Relaxed structures from a DFT study of interstitial O near the interface of amorphous ZrO2 on amorphous Al2O3

They can include metastable forms and reference structures, such as a clean host or a free molecule. Learned potentials proposed many of the starting structures, and made any amorphous part.

A periodic cell (Al52O159Zr40, charge -2), relaxed in r2SCAN:
251
Lattice="11 0 0 0 11 0 0 0 23.5601" pbc="T T T"
O 0.631 4.468 0.09
Zr 10.989 6.535 0.105
Al 3.283 7.058 0.139
Zr 4.644 2.176 0.516
O 9.559 3.083 0.533
Zr 1.165 9.409 0.471
O 2.328 0.124 0.623
O 3.596 5.336 0.704
Zr 8.119 1.734 0.855
O 10.1 8.292 1.018
Zr 8.089 8.988 1.03
Zr 4.571 9.797 1.074
O 1.607 7.479 1.212
O 4.621 7.656 1.212
O 8.677 10.913 1.409
O 7.259 5.368 1.633
O 0.807 1.887 1.67
O 6.378 9.8 1.869
O 5.052 3.586 2.032
O 4.371 1.018 2.077
Zr 10.902 3.755 2.073
O 10.123 5.867 2.1
Zr 4.993 5.736 2.282
O 0.849 9.584 2.506
O 6.985 1.599 2.622
Zr 2.288 0.728 2.737
O 3.364 9.843 2.672
O 1.611 4.294 2.791
Zr 10.444 7.896 3.029
O 8.488 8.826 3.104
Zr 8.182 5.335 3.438
O 3.483 6.705 3.388
O 9.469 3.622 3.545
Zr 7.44 10.763 3.575
O 6.42 6.606 3.677
Zr 2.41 8.372 3.67
Zr 5.307 2.547 3.808
O 0.967 6.812 4.008
O 9.23 0.707 4.084
O 3.358 1.883 4.103
O 4.405 4.607 4.194
O 6.984 3.861 4.284
Zr 2.377 5.142 4.349
O 1.192 0.654 4.426
O 9.303 6.9 4.437
O 6.062 9.468 4.584
O 0.045 8.903 4.911
Zr 8.499 2.437 5.002
Zr 7.474 7.915 4.978
O 6.748 1.211 5.073
O 3.044 8.968 5.356
O 1.816 3.506 5.538
Zr 10.53 10.825 5.476
O 8.541 9.725 5.565
O 7.579 5.882 5.741
Zr 5.569 5.168 5.929
Zr 2.435 1.48 5.959
O 5.18 3.014 6.075
Zr 0.011 7.17 6.121
O 4.175 0.411 6.25
O 10.227 1.84 6.164
O 1.805 6.03 6.201
O 4.583 7.02 6.231
O 10.394 5.193 6.301
Zr 4.822 9.269 6.282
O 8.222 3.262 6.838
O 6.763 8.281 6.822
O 1.349 10.952 6.794
Zr 5.755 1.441 7.245
Zr 1.002 4.242 7.268
O 3.9 4.906 7.359
Zr 8.603 5.195 7.479
O 1.19 8.122 7.51
O 9.989 10.473 7.546
Zr 7.914 9.789 7.564
O 7.789 0.855 7.652
Zr 3.068 6.899 7.692
O 9.491 7.31 7.652
O 6.507 5.162 7.836
O 5.846 10.364 7.837
O 1.807 2.422 7.86
Zr 9.537 1.786 8.12
O 3.757 8.819 8.134
O 10.254 3.792 8.442
Zr 0.82 9.915 8.43
O 1.592 5.622 8.667
O 4.017 1.078 8.908
O 5.959 2.636 8.924
Zr 5.019 4.484 8.993
O 0.052 0.909 9.448
O 8.642 5.592 9.52
O 8.43 9.3 9.476
O 4.166 6.283 9.606
Zr 4.351 10.144 9.591
Zr 2.257 1.826 9.79
O 3.254 3.694 9.938
Zr 9.532 7.475 9.882
O 2.199 10.511 9.861
O 8.876 2.281 10.03
O 0.086 8.795 10.055
O 5.773 8.599 10.277
O 6.006 0.114 10.532
Zr 9.637 4.084 10.588
Zr 2.118 5.394 10.6
O 2.304 7.485 10.585
O 0.837 3.746 10.675
Zr 5.537 2.025 10.888
O 5.685 4.135 11.004
O 10.704 6.123 11.106
Zr 7.33 9.663 11.165
Zr 4.446 7.431 11.298
Zr 10.213 0.865 11.366
O 3.711 1.539 11.46
O 3.705 9.332 11.53
O 8.49 7.875 11.577
Zr 1.571 9.059 11.623
O 1.284 1.448 11.765
O 8.291 0.365 11.893
O 8.295 4.537 12.144
O 10.149 2.712 12.22
Al 6.566 4.893 12.249
O 6.197 6.624 12.246
O 3.285 5.881 12.295
O 10.905 10.149 12.31
Al 0.854 3.175 12.381
O 6.43 2.102 12.779
Al 2.724 1.22 12.918
Al 10.794 6.323 12.891
Al 7.601 7.4 13.117
O 1.141 7.489 13.127
O 0.654 4.785 13.223
O 7.005 9.145 13.159
Al 8.113 1.391 13.432
O 2.075 10.481 13.425
O 2.191 2.887 13.556
O 9.13 6.37 13.702
O 4.196 0.665 13.868
O 9.785 0.765 13.889
Al 2.739 6.596 13.853
O 6.624 4.65 14.006
Al 8.414 4.593 14.105
O 3.619 8.194 14.063
Al 0.268 10.698 14.072
Al 5.609 1.584 14.288
O 8.63 2.857 14.417
Al 3.574 10.02 14.425
O 7.014 0.531 14.642
O 4.378 5.911 14.719
Al 6.864 9.771 14.812
Al 1.512 4.037 14.863
O 6.797 7.322 14.899
O 0.817 1.176 15.128
Al 10.171 2.108 15.115
Al 4.953 7.57 15.187
Al 5.415 4.648 15.271
O 1.94 5.781 15.271
O 5.205 9.513 15.409
O 10.79 9.624 15.393
O 5.207 2.863 15.461
O 10.812 3.805 15.496
O 8.206 9.205 15.814
O 8.414 5.203 15.948
O 2.996 10.67 15.973
Al 8.185 7.332 16.094
Al 2.177 1.25 16.247
O 2.372 3.123 16.183
O 9.961 7.076 16.392
O 9.553 1.197 16.511
Al 10.2 5.159 16.605
Al 9.306 10.4 16.559
Al 0.055 8.44 16.672
O 4.357 7.486 16.855
O 5.849 4.893 17.021
Al 2.184 6.183 17.009
O 5.208 0.731 17.249
Al 5.442 2.388 17.22
Al 4.37 10.226 17.163
O 1.616 7.873 17.334
Al 7.623 4.573 17.45
O 7.187 2.789 17.458
O 0.662 5.454 17.546
O 7.359 7.217 17.694
Al 8.414 1.587 17.763
O 10.356 9.68 17.809
O 8.008 10.892 17.887
O 2.448 1.47 17.955
Al 2.527 3.315 17.973
O 3.167 5.144 18.047
Al 5.619 7.645 18.039
O 9.537 4.294 18.069
O 5.601 9.373 18.284
O 3.013 10.007 18.419
O 4.382 3.121 18.505
Al 4.885 4.932 18.597
Al 2.145 8.6 18.878
O 1.138 3.491 19.144
Al 7.003 10.095 19.079
Al 0.093 4.994 19.219
O 7.556 5.056 19.165
O 9.038 2.049 19.308
O 5.257 6.538 19.334
Al 8.007 6.899 19.445
Al 10.697 10.337 19.42
Al 2.701 0.437 19.471
O 9.753 6.706 19.575
O 0.875 0.564 19.776
Al 8.742 3.814 19.752
O 0.657 8.914 19.806
O 7.74 8.731 19.898
O 1.128 6.158 20.15
O 3.019 7.87 20.189
O 6.695 0.379 20.339
Al 0.992 2.251 20.402
O 5.287 4.362 20.407
O 2.747 1.948 20.471
Al 10.986 7.463 20.538
O 9.461 10.824 20.537
Al 3.954 3.162 20.647
Al 8.233 1.279 20.733
O 10.19 4.198 20.72
O 3.752 10.571 20.805
Al 2.673 6.245 21.033
O 7.777 3.04 21.057
Al 5.656 5.99 21.142
O 7.247 6.751 21.09
O 2.949 4.45 21.404
Al 3.958 8.793 21.42
Al 5.289 0.178 21.513
O 5.038 2.17 21.661
Al 7.265 8.428 21.699
O 5.667 9.251 21.73
Al 6.344 3.407 21.908
O 4.28 6.856 21.928
O 0.404 2.37 22.098
O 10.947 7.948 22.225
Al 9.584 10.684 22.285
O 8.548 1.084 22.489
Al 10.246 3.824 22.526
O 6.267 5.018 22.603
O 8.437 9.436 22.588
O 1.926 6.294 22.665
O 9.297 5.436 22.962
O 3.079 8.858 23.064
O 0.121 10.9 23.065
Al 2.43 4.485 23.173
O 5.159 0.259 23.294
Al 1.244 1.469 23.496
O 2.738 2.709 23.501
O 6.584 2.659 23.55
Al 7.601 5.789 23.473
O 7.254 7.519 23.486

A periodic cell (Al52O159Zr40, charge +2), relaxed in HSE06:
251
Lattice="11 0 0 0 11 0 0 0 23.5601" pbc="T T T"
O 0.707 4.482 0.081
Zr 0.013 6.499 0.171
Zr 1.128 9.454 0.301
O 2.318 0.13 0.482
Zr 4.599 2.227 0.459
O 9.595 3.043 0.489
O 3.875 5.336 0.489
O 6.934 7.165 0.51
Zr 8.077 1.785 0.796
O 9.812 8.051 1.039
Zr 7.913 8.817 1.012
Zr 4.399 9.987 0.993
O 4.302 7.707 1.42
O 8.422 10.895 1.389
O 7.44 4.926 1.525
O 1.326 7.618 1.469
O 0.828 1.864 1.604
O 6.184 9.697 1.785
Zr 5.399 5.729 1.91
O 4.321 1.016 2.019
O 4.986 3.635 2.087
Zr 10.991 3.715 2.087
O 10.21 5.668 2.056
O 0.546 9.912 2.227
O 3.135 9.796 2.562
Zr 1.984 0.563 2.729
O 6.94 1.624 2.68
O 1.667 4.24 2.908
Zr 10.621 8.109 2.923
Zr 2.934 7.84 3.145
O 8.451 8.932 3.099
Zr 8.392 5.294 3.259
O 6.738 6.639 3.342
Zr 7.344 10.716 3.3
O 3.935 6.106 3.374
O 9.527 3.493 3.532
Zr 5.115 2.376 3.661
O 1.235 6.913 3.93
O 3.174 1.689 4.071
O 7.054 3.976 4.203
O 9.437 6.906 4.273
O 8.875 0.542 4.35
O 0.906 0.679 4.438
Zr 2.645 4.844 4.465
O 6.141 9.659 4.611
O 4.451 3.983 4.811
Zr 7.542 7.861 4.835
O 10.982 8.978 4.812
Zr 8.371 2.449 4.985
O 3.344 8.533 4.967
O 6.337 1.769 5.346
O 1.623 3.426 5.581
Zr 10.351 10.753 5.572
O 7.545 6.063 5.845
Zr 0.338 7.166 5.78
Zr 2.201 1.443 5.935
O 8.545 9.328 5.872
Zr 6.107 4.52 6.04
Zr 4.583 9.584 6.048
O 4.055 0.511 6.244
O 10.028 1.85 6.239
O 2.05 5.943 6.188
O 10.401 5.552 6.528
O 6.112 8.112 6.511
O 7.959 3.568 6.614
O 4.704 6.329 6.749
O 1.25 10.854 6.769
O 4.895 3.286 7.269
Zr 0.81 4.174 7.297
O 5.658 7.145 7.414
O 1.055 8.063 7.443
Zr 5.719 1.368 7.498
Zr 8.585 5.41 7.631
O 9.92 10.457 7.627
O 7.777 0.801 7.677
Zr 7.897 9.612 7.759
O 5.833 10.278 7.832
O 1.661 2.368 7.881
Zr 2.859 7.021 7.948
O 3.616 8.908 7.895
O 8.779 7.573 8.045
O 6.626 5.022 8.092
Zr 9.542 1.631 8.242
O 10.08 3.745 8.373
Zr 0.761 9.913 8.5
O 1.598 5.464 8.596
O 3.98 0.952 8.859
Zr 5.157 4.171 9.107
O 6.149 2.343 9.291
O 0.053 0.782 9.494
O 4.198 6.024 9.494
O 8.727 5.594 9.643
Zr 4.319 10.046 9.557
O 8.505 9.584 9.7
Zr 2.284 1.778 9.799
O 3.229 3.643 9.835
O 2.203 10.438 9.871
Zr 9.444 7.532 10.026
O 9.004 2.214 10.121
O 2.382 7.433 10.083
O 5.83 8.531 10.132
O 0.11 8.725 10.054
Zr 2.178 5.333 10.538
O 0.846 3.757 10.665
Zr 9.662 4.082 10.663
O 5.807 10.963 10.699
O 5.639 4.02 11.137
O 10.693 6.123 11.133
Zr 4.587 7.279 11.104
Zr 5.659 1.885 11.21
Zr 7.281 9.708 11.283
O 3.728 1.587 11.443
O 3.695 9.08 11.447
Zr 10.192 0.882 11.471
Zr 1.582 8.98 11.584
O 1.314 1.461 11.742
O 8.418 7.914 11.658
O 8.198 0.436 11.976
O 8.302 4.472 12.177
O 3.257 6.017 12.183
O 6.215 6.565 12.223
O 10.218 2.739 12.284
Al 6.583 4.827 12.324
O 10.988 10.14 12.284
Al 0.919 3.185 12.385
Al 2.76 1.23 12.917
Al 10.814 6.305 12.899
O 6.484 2.149 13.019
O 1.175 7.496 13.007
O 0.741 4.81 13.216
Al 7.564 7.378 13.178
O 6.954 9.133 13.224
O 2.139 10.48 13.396
O 2.254 2.908 13.547
Al 8.128 1.376 13.577
O 9.14 6.348 13.712
O 4.277 0.652 13.82
Al 2.781 6.624 13.828
O 9.839 0.761 13.854
O 6.661 4.652 14.081
Al 0.338 10.697 14.068
Al 8.448 4.585 14.179
O 3.583 8.213 14.159
Al 3.603 10.033 14.446
Al 5.631 1.537 14.463
O 8.682 2.85 14.485
O 4.407 5.879 14.645
O 7.046 0.486 14.77
Al 1.548 4.101 14.851
O 6.793 7.331 14.932
Al 6.865 9.718 14.895
O 0.873 1.213 15.072
Al 10.25 2.139 15.103
Al 4.927 7.547 15.2
Al 5.419 4.632 15.319
O 1.97 5.849 15.261
O 10.829 9.656 15.401
O 10.849 3.859 15.493
O 5.192 9.512 15.474
O 5.224 2.834 15.594
O 8.244 9.182 15.854
O 8.445 5.229 15.99
O 3.08 10.82 15.958
Al 8.226 7.313 16.1
Al 2.192 1.348 16.228
O 2.392 3.198 16.175
O 9.997 7.092 16.393
O 9.649 1.231 16.504
Al 10.25 5.201 16.63
Al 9.338 10.431 16.552
Al 0.064 8.469 16.688
O 4.331 7.346 16.854
Al 2.256 6.259 17.005
O 5.852 4.898 17.071
Al 4.348 10.313 17.186
O 1.629 7.929 17.35
Al 5.504 2.417 17.357
O 5.309 0.737 17.485
Al 7.638 4.687 17.526
O 7.247 2.868 17.564
O 0.71 5.525 17.573
Al 8.514 1.671 17.746
O 7.371 7.138 17.68
O 10.359 9.701 17.822
O 8.03 10.992 17.809
O 2.443 1.546 17.938
Al 2.509 3.389 17.966
Al 5.628 7.617 17.991
O 9.565 4.383 18.124
O 3.167 5.181 18.088
O 5.531 9.339 18.198
O 2.972 10.073 18.403
O 4.366 3.158 18.575
Al 4.871 4.975 18.617
Al 2.117 8.666 18.884
Al 6.872 10.255 18.867
O 1.14 3.554 19.141
Al 0.119 5.054 19.241
O 9.126 2.043 19.329
O 7.602 5.121 19.283
O 5.311 6.573 19.344
Al 2.645 0.511 19.437
Al 10.664 10.369 19.431
Al 8.021 6.961 19.452
O 0.823 0.624 19.741
O 9.743 6.853 19.687
O 7.645 8.85 19.665
Al 8.783 3.817 19.772
O 0.665 8.983 19.867
O 3.014 7.906 20.178
O 6.67 0.409 20.279
O 1.087 6.21 20.266
Al 0.947 2.301 20.366
O 5.302 4.405 20.416
O 2.703 1.996 20.474
Al 3.93 3.209 20.572
Al 0 7.555 20.639
O 9.415 10.764 20.589
Al 8.238 1.256 20.705
O 10.223 4.208 20.737
O 3.711 10.64 20.766
O 7.8 3.004 21.048
Al 2.676 6.296 21.022
Al 5.76 6.041 21.095
O 7.271 6.975 21.173
Al 3.945 8.901 21.335
Al 5.241 0.294 21.441
O 2.955 4.527 21.365
Al 7.206 8.713 21.355
O 5.013 2.213 21.605
O 5.628 9.371 21.696
Al 6.336 3.426 21.819
O 4.373 6.924 21.869
O 0.407 2.373 22.079
Al 9.461 10.604 22.335
O 0.09 8.061 22.363
O 8.411 0.997 22.501
Al 10.312 3.821 22.521
O 6.398 5.035 22.509
O 8.325 9.271 22.602
O 2.025 6.379 22.772
O 9.39 5.483 22.931
O 3.141 8.869 23.039
Al 2.498 4.531 23.126
O 0.014 10.904 23.059
O 5.084 0.355 23.237
Al 1.257 1.505 23.431
O 6.524 2.693 23.524
O 2.743 2.761 23.457
Al 7.71 5.69 23.456
Al 3.552 7.053 23.483

A periodic cell (Al52O159Zr40, charge +2), relaxed in HSE06:
251
Lattice="11 0 0 0 11 0 0 0 23.5601" pbc="T T T"
O 0.699 4.492 0.09
Zr 10.988 6.504 0.186
Zr 1.136 9.474 0.275
Zr 4.602 2.242 0.442
O 2.323 0.148 0.459
O 9.595 3.032 0.498
O 3.858 5.348 0.478
O 6.901 7.156 0.526
Zr 8.072 1.771 0.786
Zr 7.87 8.826 1.022
Zr 4.389 9.996 0.978
O 9.752 8.024 1.056
O 1.29 7.657 1.442
O 4.279 7.725 1.407
O 8.423 10.887 1.405
O 0.854 1.885 1.607
O 7.427 4.921 1.551
O 6.16 9.725 1.798
Zr 5.381 5.735 1.899
O 4.279 1.033 2
O 10.167 5.622 2.05
O 4.979 3.64 2.063
Zr 10.962 3.717 2.111
O 0.538 9.962 2.215
O 3.117 9.807 2.54
O 6.914 1.615 2.616
Zr 2.027 0.597 2.718
Zr 10.6 8.218 2.903
O 1.622 4.259 2.971
Zr 2.892 7.857 3.13
O 8.404 8.948 3.115
Zr 8.375 5.288 3.297
O 3.867 6.109 3.342
O 6.691 6.614 3.34
Zr 7.321 10.744 3.335
Zr 5.142 2.378 3.639
O 9.506 3.492 3.571
O 1.143 7.044 3.89
O 3.227 1.656 4.094
O 7.013 3.918 4.213
O 9.444 6.94 4.245
O 8.89 0.546 4.374
O 0.946 0.72 4.454
Zr 2.644 4.849 4.496
O 6.11 9.618 4.583
O 4.449 3.964 4.78
Zr 7.505 7.858 4.817
O 10.88 9.047 4.827
Zr 8.347 2.45 5.032
O 3.286 8.558 4.956
O 6.386 1.603 5.26
O 1.682 3.386 5.595
Zr 10.423 10.841 5.555
O 7.668 5.996 5.741
Zr 0.174 7.16 5.718
O 5.073 6.639 5.844
O 8.422 9.238 5.939
Zr 2.275 1.427 5.965
Zr 6.067 4.589 6.007
Zr 4.602 9.526 6.028
O 1.816 5.938 6.107
O 4.095 0.467 6.27
O 10.035 1.926 6.27
O 5.826 7.72 6.366
O 10.311 5.513 6.524
O 7.865 3.541 6.672
O 4.309 5.991 6.826
O 1.283 10.856 6.785
O 4.982 3.231 7.23
Zr 0.758 4.146 7.233
O 0.942 8.08 7.409
Zr 5.747 1.331 7.484
Zr 8.545 5.395 7.641
O 9.926 10.497 7.593
O 7.779 0.802 7.731
O 5.91 10.13 7.727
Zr 7.961 9.629 7.819
O 1.669 2.35 7.893
Zr 2.659 7.055 7.931
O 3.643 8.832 7.907
O 6.531 5.24 7.995
O 8.776 7.562 8.086
Zr 9.539 1.654 8.275
O 10.06 3.747 8.408
O 1.641 5.338 8.543
Zr 0.726 9.934 8.509
O 4.047 0.895 8.849
Zr 5.19 4.191 9.059
O 6.182 2.369 9.265
O 0.043 0.771 9.501
Zr 4.342 9.979 9.545
O 4.222 6 9.577
O 8.668 5.564 9.667
Zr 2.319 1.754 9.783
O 3.303 3.598 9.786
O 8.568 9.595 9.76
O 2.216 10.431 9.842
O 2.25 7.357 9.987
Zr 9.435 7.505 10.054
O 5.877 8.51 10.147
O 0.099 8.728 10.063
O 9.008 2.208 10.153
Zr 2.259 5.295 10.495
O 0.899 3.761 10.669
Zr 9.682 4.09 10.676
O 5.841 10.95 10.652
O 5.685 4.025 11.102
Zr 4.676 7.222 11.127
Zr 5.681 1.881 11.168
O 10.646 6.105 11.152
Zr 7.304 9.709 11.308
O 3.756 1.575 11.432
O 3.678 9.001 11.371
Zr 10.203 0.881 11.486
Zr 1.566 8.947 11.568
O 1.34 1.453 11.726
O 8.424 7.911 11.688
O 8.202 0.438 11.992
O 8.333 4.452 12.206
O 3.253 6.04 12.169
O 6.257 6.53 12.247
O 10.253 2.738 12.288
Al 6.614 4.782 12.332
O 0.003 10.133 12.288
Al 0.952 3.183 12.38
Al 2.779 1.219 12.905
Al 10.816 6.287 12.912
O 6.485 2.157 12.996
O 1.168 7.49 13.003
O 0.754 4.802 13.227
Al 7.582 7.367 13.206
O 6.942 9.122 13.237
O 2.154 10.472 13.393
O 2.279 2.899 13.545
Al 8.133 1.379 13.581
O 9.15 6.341 13.734
O 4.292 0.637 13.809
Al 2.784 6.625 13.822
O 9.85 0.758 13.851
O 6.671 4.632 14.092
O 3.596 8.212 14.147
Al 0.353 10.691 14.071
Al 8.461 4.577 14.199
Al 5.633 1.546 14.441
Al 3.613 10.031 14.45
O 8.689 2.841 14.492
O 4.414 5.873 14.632
O 7.043 0.493 14.764
Al 1.553 4.104 14.851
O 6.798 7.316 14.943
Al 6.862 9.727 14.902
O 0.882 1.211 15.071
Al 10.26 2.135 15.104
Al 4.932 7.54 15.198
Al 5.42 4.625 15.321
O 1.979 5.854 15.26
O 10.836 9.653 15.401
O 10.853 3.858 15.496
O 5.194 9.506 15.481
O 5.222 2.822 15.595
O 8.245 9.183 15.851
O 8.451 5.222 16
O 3.093 10.832 15.957
Al 8.226 7.314 16.112
Al 2.198 1.355 16.227
O 2.397 3.202 16.174
O 9.995 7.092 16.402
O 9.658 1.228 16.505
Al 10.255 5.2 16.637
Al 9.341 10.43 16.554
Al 0.065 8.467 16.691
O 4.323 7.333 16.847
Al 2.268 6.265 17.005
O 5.853 4.894 17.07
Al 4.341 10.317 17.197
O 1.631 7.932 17.349
Al 5.508 2.407 17.361
O 5.323 0.726 17.517
Al 7.637 4.681 17.529
O 7.251 2.864 17.561
O 0.718 5.528 17.571
Al 8.521 1.67 17.746
O 7.363 7.141 17.681
O 10.361 9.701 17.824
O 8.029 10.992 17.803
O 2.448 1.551 17.936
Al 2.511 3.393 17.967
Al 5.617 7.612 17.99
O 9.575 4.384 18.131
O 3.171 5.179 18.089
O 5.515 9.331 18.199
O 2.958 10.08 18.401
O 4.371 3.156 18.575
Al 4.875 4.97 18.62
Al 2.106 8.672 18.886
Al 6.853 10.268 18.855
O 1.14 3.556 19.138
Al 0.123 5.057 19.24
O 9.13 2.042 19.329
O 7.603 5.12 19.28
O 5.306 6.569 19.342
Al 2.639 0.519 19.439
Al 10.661 10.372 19.434
Al 8.011 6.968 19.452
O 0.818 0.632 19.739
O 9.732 6.865 19.688
O 7.632 8.862 19.657
Al 8.788 3.82 19.776
O 0.662 8.988 19.876
O 3.014 7.91 20.168
O 6.665 0.416 20.273
O 1.08 6.222 20.259
Al 0.94 2.309 20.368
O 5.302 4.408 20.42
O 2.697 2.003 20.475
Al 3.924 3.215 20.576
Al 10.987 7.561 20.645
O 9.409 10.758 20.59
Al 8.236 1.254 20.703
O 10.227 4.212 20.741
O 3.711 10.648 20.758
O 7.802 3.004 21.044
Al 2.668 6.306 21.017
Al 5.754 6.046 21.099
O 7.259 6.985 21.164
Al 7.198 8.721 21.347
Al 3.943 8.907 21.324
Al 5.24 0.301 21.438
O 2.947 4.537 21.357
O 5.009 2.22 21.604
O 5.621 9.379 21.696
Al 6.338 3.433 21.814
O 4.365 6.932 21.864
O 0.404 2.381 22.082
Al 9.45 10.592 22.336
O 0.064 8.069 22.37
O 8.401 0.986 22.495
Al 10.306 3.826 22.531
O 6.396 5.041 22.512
O 8.304 9.27 22.611
O 2.009 6.392 22.763
O 9.372 5.478 22.934
O 3.129 8.881 23.018
Al 2.484 4.546 23.119
O 0.003 10.908 23.054
O 5.094 0.364 23.234
Al 1.266 1.531 23.431
O 2.744 2.779 23.443
O 6.529 2.701 23.511
Al 7.699 5.681 23.485
Al 3.539 7.063 23.473
